Simulation summary

According to DFT-HSE06, rhombohedral BaGa₂As₂O₇ (space group R32) has an energy to give off O2 of 4.50 eV per molecule and a mass that the first step gives off as O2 of 6.4 %. According to DFT-r2SCAN, orthorhombic NaCu₆In₆ (space group Immm) has a density of 8.03 g/cm³, an energy above competing phases of 20 meV/atom, a cohesive energy of 3.06 eV/atom and a states at Fermi level of 0.36 per eV per atom. According to r²SCAN+rVV10, monoclinic MnRh₂Se₄ (space group C2/m) has an energy of formation of -0.6 eV per atom. At the r²SCAN+rVV10 level, interstitial F in Zn5Te4Se (space group P3m1) (remark: may include the filling of a band) shows a binding energy of one added F atom of 1.90 eV. According to r²SCAN+rVV10, the (110) surface of Cu3NbSe2S2 (space group Cmm2) has a semilocal electron affinity of 3.12 eV and a semilocal ionisation energy of 4.73 eV. At the RPBE level, the beta-MgPd₃ (111) surface shows an adsorption energy of H by RPBE of -0.41 eV, an adsorption energy of O by RPBE of 1.01 eV and an adsorption energy of H less that of O by RPBE of -1.42 eV. At the DFT-r2SCAN level, monoclinic Mg₇Pd₂Ga₂ (space group C2/m) shows a shear modulus of 37 GPa and a Young's modulus of 94 GPa. At the r²SCAN+rVV10 level, the triclinic MnGa₃(NO₂)₄(NO₃)₁₆ (210) surface (space group P1) (remark: perhaps lowered by a distortion) shows a surface energy of 0.2 J/m². According to vdW-DF3-opt2, trigonal Y₃C₂ (space group P3̄m1) has a net moment of 0.0 μB per atom. According to DFT-r2SCAN, rhombohedral Sr₆P₃N (space group R3̄c) has an electronic permittivity by r2SCAN of 7.35. At the DFT-r2SCAN level, triclinic Cu₂ZnGeTeS₃ (space group P1) shows a volume of 20 Å³ per atom. At the DFT-r2SCAN level, Zr5GeSb3 (space group P63/mcm) shows a bulk modulus of 121 GPa. According to DFT-r2SCAN, orthorhombic NaSrTa₂O₆ (space group Cmmm) has an energy of formation of -3.0 eV per atom. At the DFT-r2SCAN level, the hexagonal Zr₄Al₃ (112̄0) surface (space group P6/mmm) shows a work function of 4.2 eV. According to DFT-PBEsol, monoclinic Ti₃Ta₂C₄ (space group C2/m) (face: (0 0 1), rich: C) has a surface energy of the lowest termination of (001) at the C-rich limit of 2.38 J/m² and a work function of the lowest termination of (001) at the C-rich limit of 3.27 eV. According to r²SCAN+rVV10, spiroffite-type Co₂Te₃O₈ has a largest atomic moment of 2.51 μB, a magnetisation of 0.00 T and a lead of parallel spins over the best other order of -29 meV per magnetic atom. According to r²SCAN+rVV10, Li3Ba2MgSb4 (space group P-4m2) has a volume of 27 Å³ per atom. At the DFT-r2SCAN level, tetragonal Pb₃O₄ (space group P4₂/mbc) shows a density of 8.64 g/cm³, an energy above competing phases of -25 meV/atom and a cohesive energy of 3.97 eV/atom. As measured, it has a density of 9.1 g/cm³ (minium, given as specific gravity) and a cohesive energy of 3.3927 eV per atom (tetragonal, 0 K). According to DFT-r2SCAN, the tetragonal CuHg₂AlTe₄ (101) surface (space group I4̄2m) has a surface energy of 0.2 J/m². According to r²SCAN+rVV10, Sb3Se4 (space group R-3m) has a volume of 27 Å³ per atom. According to DFT-r2SCAN, hexagonal Sc₂Co₃Si (space group P6₃/mmc) has an energy of formation of -0.5 eV per atom. According to DFT-r2SCAN, the tetragonal TaMnPt₂ (112) surface (space group I4/mmm) has an adsorption energy of CO by r2SCAN of -1.53 eV, an adsorption energy of C by r2SCAN of 2.36 eV and an adsorption energy of C less that of CO by r2SCAN of 3.89 eV. At the DFT-r2SCAN level, the orthorhombic KCu₂S₃ (010) surface (space group Cmcm) shows a surface energy of 0.2 J/m². At the r²SCAN+rVV10 level, BaAuGa (space group P213) shows an energy of formation of -0.7 eV per atom.